* cubic Al$_{2}$Pt in Fm-3m, No. 225, bound C–vacancy pair, with the vacancy on the Pt site,, C in 8-fold Al coordination: r²SCAN (remark: rough, from a coarse k-mesh) relaxation volume -14.8 Å^3
* zinc-blende GeSi, Si-site Y, ordered alloy, lowest-energy configuration for each charge state: HSE (remark: not checked against measurements) charge-state +1 relaxation volume, Fermi level pinned to the valence band edge 13.4 Å^3, relaxation volume for q = +1, E$_{F}$ at the CBM 10.6 Å^3, biaxial strain coefficient of the defect formation energy ((001) plane, tensile positive), lowest value over all orientations, charge state +1, Fermi energy at the valence-band edge -161 meV/%, largest (most positive) strain derivative of the formation energy among defect orientations, (001) biaxial tension, charge state +1, Fermi level at the valence band maximum -57 meV/%, minimum ∂E$_{form}$/∂ε over orientations, uniaxial tension along [110] with lateral relaxation, charge state +1, Fermi level at E$_{v}$ -105 meV/%, strain coefficient of the formation energy (tension positive) for uniaxial loading along [110] with free lateral relaxation, most positive over orientations, charge +1, Fermi level at E$_{V}$ -28 meV/%